Computed values

Calculations on the loss of one H atom from adsorbed CHCHCHCHCCH to the W(110) surface, leaving CHCCHCHCCH* and H* with rev-vdW-DF2 (remark: this method missed its lab check) yield a forward barrier Ea,fwd, referenced to the adsorbed reactant of 0.47 eV. Calculations on aqueous-phase Si–O bond scission in the SiO₂ cluster model Si(OSiH₃)₃-OH by HO₂⁻ without O–O cleavage in the anion (3 further explicit waters, etchant at 1 mol/L, associative path) with ωB97M-V/SMD//B3LYP-D4 (remark: this method missed its lab check) yield an electronic energy of the post-reaction complex with respect to the separated reactants of -41.2 kJ/mol. With r²SCAN+rVV10, we obtain for an individual silver adatom on the surface of monolayer 1T-HfSe₂ (remark: this method missed its lab check on barriers; may depend on the cell and k-mesh) an Ed (hopping, easiest direction) of 0.216 eV. With r²SCAN+rVV10, we obtain for the band of the symmetric C-H stretch of CH3 bonded to two Zn (one mode per cell) at the reacting site after the step AlMe2* → AlMe* + Me* (earlier: AlMe3 monomer dissociates at its bond to Me) on bare amorphous InGaZnO4 (1.2 nm² cell) (remark: such values missed their lab check in r2SCAN+rVV10; one small patch, and a learned potential made the glass; the product may have lower forms) an ω_harm of 2981 1/cm, an anharmonic wavenumber ν̃_anh (Morse approximation) of 2854 1/cm and a vibrational wavenumber in the harmonic approximation with hydrogen exchanged for deuterium of 2144 1/cm. Calculations on the W/o-Hf₀.₅Zr₀.₅O₂/W stack in short circuit ((001)-oriented Pca2_1 film, (110)-oriented metal) (8 cation planes thick, ordered alloy, bcc W strained to fit the film, abrupt single-domain model, polarization counted from cubic fluorite, with 1/2 O added for each outermost cation at its top interface, at the bottom electrode) with TASK on r²SCAN+rVV10 geometries (remark: the same calculation in r2SCAN+rVV10 missed its lab check; includes any change in the interface's bonding) yield a switching-induced shift of the electron injection barrier (P away from minus toward the electrode) of -0.57 eV. Calculations on a defect pair of B replacing Ga and Li replacing Ga in wurtzite gallium(III) nitride in P6₃mc (net spin 0 μB at charge 0 and 1 μB at charge -1) with r2SCAN (remark: the same atoms are lower as another defect; the spin is unsure; one charge would lose its carrier to a band; one vibration describes it poorly; from an extrapolated curve; such barriers missed their lab check, and real ones can be far lower) yield a classical electron-capture energy barrier from the crossing of the configuration-coordinate curves, initial charge 0 of 0.08 eV. Calculations on the band of the rock of CH3 bonded to Si (the highest in wavenumber of 3 such; 2 modes per cell) at the reacting site after the step O-H* + SiMe3(OEt) → O-SiMe2(OEt)* + CH4 on OH-terminated α-cristobalite SiO₂(101) with 4.9 single Si-OH groups per nm² (1.6 nm² cell) with PBEsol (remark: such values missed their lab check in r2SCAN+rVV10; the product may have lower forms) yield an intensity-weighted harmonic frequency ΣI_iω_i/ΣI_i of 808 1/cm. Calculations on S on N's site next to Sc on Al's site in wurtzite AlN in P63mc (charge 0, spin 1/2, about Cs symmetry, nucleus: S with 3 Al at 2.19 Å and 1 Sc at 2.39 Å, part of the defect, 2.39 Å from the atom with the most spin) with DD-PBE0 on HSE06 geometries yield a ³³S nuclear quadrupole coupling constant of 4.80 MHz and a N↑ − N↓ in the atom's Voronoi cell of 0.076 electrons. With TASK on r²SCAN geometries, we obtain for fluorine-doped rutile GeO₂ (P42/mnm), 3.12% O-site substitution, 2.2×10²¹ cm⁻³ (periodic array of neutral dopants, at the undoped r2SCAN lattice, no spin-orbit coupling) (remark: the same calculation in HSE06 missed its lab check) a band-filling shift of the absorption edge for as many electrons in the rigid bands of the dopant-free host of 1.802 eV, an optical effective mass m*_opt from rigidly filling the undoped host's conduction band with as many electrons of 0.562 m_e and a rigid-band unscreened plasma energy of the pristine host at equal electron density of 2.34 eV. With r²SCAN with semicore states, we obtain for an In atom (bonded to 4 O at 2.01 to 2.10 Å) in amorphous phase of In-Ga-Zn-O with 2:3:1 cation stoichiometry (defect-free, quenched sample 4) (remark: such values missed their lab check, which had only other elements; a learned potential made the glass) a nuclear quadrupole interaction constant C_Q(¹¹⁵In) of -349 MHz. With TASK, we obtain for N_O near the a-HfO₂/a-InGaZn₄O₇ interface (6.5 Å into the amorphous InGaZn4O7 from interface 2, at a site bonded to 1 Ga + 1 In + 2 Zn) (remark: one site in one model; shallow levels aren't counted; includes a wider rearrangement of the stack; a more oxidized form may be more stable) an equilibrium charge state for EF = E_VBM of a-InGaZn₄O₇ of 5 e and a thermodynamically stable charge state for EF at the a-InGaZn₄O₇ CBM of -1 e. Calculations on In on Os's site in Os in P63/mmc with r2SCAN (remark: not checked against measurements) yield a solution energy of In relative to bulk In of 2.06 eV. With r²SCAN+rVV10//rev-vdW-DF2, we obtain for AlH3(N(CH3)3) adsorbed on Mo(110) precovered with 2.3 acac per nm² (1.75 nm² cell, acac: acetylacetonate) (remark: the same calculation in rev-vdW-DF2 missed its lab check on clean surfaces; it may split as it lands; the layer has a lower arrangement that the search missed) an E_ads (negative if bound) of -3.51 eV. With one-shot HSE06 on r²SCAN+rVV10 orbitals and geometries, we obtain for a free-standing (010) film of 10 cation layers cut from θ (C2/m) Al2O3 (indexed on a 11.8 × 2.9 × 5.6 Å cell, bare) (remark: this method missed its lab check; the k-mesh can miss a band edge) an E_vac − E_VBM(bulk) averaged over both surfaces of 9.34 eV. Calculations on a Ga atom (bonded to 5 O; to 4 O without the defect; 2.68 Å from the defect) at interstitial H (charge -1; as a hydroxyl; nearest metals Zn at 2.5 Å, Zn at 2.6 Å, Ga at 2.7 Å, Zn at 2.7 Å and Ga at 2.7 Å) in amorphous GaZnO_x (Ga/Zn = 1/2) with r2SCAN (remark: not checked against measurements; a learned potential made the glass; metals trap two of the electrons, and in HSE06 such forms are almost never as stable as charge +1; includes a lasting rearrangement of the glass; without the cell's charged background, about 0.2 eV higher per unit of positive charge; with the core hole its sign may differ) yield a Ga 1s BE shift (initial state only) vs. mean Ga BE of the defect-free film of 0.10 eV and an initial-state chemical shift of the Ga 1s XPS binding energy from the same atom's defect-free value of -0.07 eV. Calculations on an O atom (neighbours In at 2.05 Å (which has 5 O), Zn at 2.05 Å (4 O), Zn at 2.06 Å (4 O), In at 2.16 Å (5 O); 2.5 Å from the defect) at an O vacancy (charge +2; the missing O was bonded to 2 In and 2 Zn; nearest metals In at 2.3 Å, In at 2.5 Å, Zn at 2.5 Å, Zn at 2.7 Å and Zn at 2.8 Å) in amorphous phase of In-Ga-Zn-O with 5:1:3 cation stoichiometry with HSE06 ΔSCF on r²SCAN geometries (remark: not checked against measurements; a learned potential made the glass; includes a lasting rearrangement of the glass; without the cell's charged background, about 0.2 eV higher per unit of positive charge) yield an O 1s BE shift vs. mean O BE of the defect-free film of 0.92 eV. With r²SCAN+rVV10, we obtain for Nb5 cluster on defective freestanding 1L-MoS₂, with 1 of every 16 top-face S atoms missing (lowest flat-lying form) (remark: the flat form isn't level) a smallest Nb-Nb separation within the cluster of 2.46 Å, a d_min to surface S of 2.29 Å, a Bader charge transfer from the cluster to the support (positive when the cluster loses electrons) of 3.05 e, a total Hirshfeld spin moment of the cluster of 2.1 μB and an E_adh, frozen free-cluster reference (positive = bound) of 10.80 eV. Calculations on Cs single atom on free-standing 1L h-BN with a four-atom vacancy cluster (one N plus three neighbours) terminated by 6 H, one per rim atom with rev-vdW-DF2 on r²SCAN+rVV10 geometries (remark: the same calculation in r2SCAN+rVV10 missed its lab check) yield a binding strength at the deepest site, measured from the isolated atom (positive if bound) of 0.38 eV, an ETS − E_free atom for penetration through the sheet of 2.18 eV, an energy change from an adatom on the pristine sheet to the most stable site of -0.08 eV and an energy relative to an adatom on the pristine sheet at the transition state for passing through of 2.48 eV. Calculations on the B interstitial in GeAsSe in Pnna with r²SCAN+rVV10 with HSE06 band edges (remark: a lower state may be missing; the guest may have taken a host atom's site; a charge may not be stable) yield a ZPL energy for hole capture by the 0 charge state of 1.19 eV and a Franck–Condon shift for hole capture at charge 0 of 0.75 eV. Calculations on Sn diffusion along the Σ7 (21-30)[0001] symmetric tilt grain boundary in hcp Ru with PBEsol (remark: the same calculation in r2SCAN missed its lab check) yield an Ea along [0001], with any defect formation energy included of 3.58 eV, an Ea along [45̄10], with any defect formation energy included of 4.67 eV, a change in diffusion activation energy from bulk to boundary (direction of lowest activation energy) of -1.48 eV and an Ea,gb(min) − Ea,bulk + ΔE_seg of -3.13 eV. Calculations on the reaction C2H2(g) → C2H2* (addition to dangling bonds; one C atom bonds to the bare site) at a bare C atom on diamond(110) that is otherwise H-covered (a neighbouring C bears H, 1.07 nm² cell) with HSE06-D3(BJ)//r²SCAN+rVV10 with a ωB97M-V cluster correction (remark: not checked against measurements) yield a binding energy of the reactant to the surface (negative if bound) of -0.24 eV and a reaction energy ΔE (separated reactants → product) of -0.44 eV. Calculations on a single molybdenum adatom at the B-type step edge, with its triangular microfacet, on zirconium (0001) with RPBE (remark: the same calculation in r2SCAN+rVV10 missed its lab check on metal adatoms; the adatom is metastable, as it's lower once it enters or rearranges the surface; the program warned about an electronic state; the slab's magnetism may be an artefact) yield an adatom adsorption energy at the lower step edge, referenced to the isolated atom (negative if bound) of -4.925 eV. With r2SCAN, we obtain for a Ga atom (bonded to 5 O; 3.42 Å from the defect) at interstitial H (charge +1; as a hydroxyl; nearest metals Zn at 2.4 Å, In at 2.6 Å, Zn at 2.8 Å, Ga at 3.2 Å and Ga at 3.4 Å) in amorphous phase of In-Ga-Zn-O with 3:2:1 cation stoichiometry (remark: not checked against measurements; a learned potential made the glass; without the cell's charged background, about 0.2 eV higher per unit of positive charge; with the core hole its sign may differ) a Ga 1s BE shift (initial state only) vs. mean Ga BE of the defect-free film of 0.20 eV and an initial-state chemical shift of the Ga 1s XPS binding energy from the same atom's defect-free value of 0.09 eV. Calculations on gaseous CF2ICF2I (name: tetrafluoro-1,2-diiodoethane) with G0W0@ωB97X-D3(BJ)//ωB97X-D3(BJ) yield a BE of occupied level 1 (levels counted from the highest, degeneracies grouped) of 10.4 eV, a BE of occupied level 2 (levels counted from the highest, degeneracies grouped) of 10.7 eV, a BE of occupied level 3 (levels counted from the highest, degeneracies grouped) of 12.1 eV, a BE of occupied level 4 (levels counted from the highest, degeneracies grouped) of 13.6 eV, a BE of occupied level 5 (levels counted from the highest, degeneracies grouped) of 15.3 eV and a BE of occupied level 6 (levels counted from the highest, degeneracies grouped) of 15.7 eV.